Computed values

Compound	Symmetry	Method	Result
ScPd₅Sn(113) surface	P4/mmm	DFT-r2SCAN	surface energy γ 1.53 J m⁻²
Bi4Cu8O4S7	I-4m2	r²SCAN+rVV10	shear modulus 37 GPa; elastic modulus 98 GPa
Y₂Ni₂O₇	Fd-3m	a learned potential, on slabs that it relaxed and DFT didn't	area-weighted surface energy of the Wulff shape (MLIP-relaxed slabs, no DFT relaxation) 1.60 J m⁻²; area fraction of the dominant facet family in the Wulff shape (MLIP-relaxed slabs, no DFT relaxation) 41 %; Wulff shape flatness (MLIP-relaxed slabs, no DFT relaxation) 1; elongation of the equilibrium crystal shape from slabs relaxed with a machine-learned potential rather than DFT 1; Wulff particle sphericity Ψ (surface slabs relaxed by a machine-learning force field, not DFT) 0.95
K₈Zn₄Ge₄O₁₅(O₂)	P2₁	DFT-r2SCAN	volume per atom 15.1 Å³/atom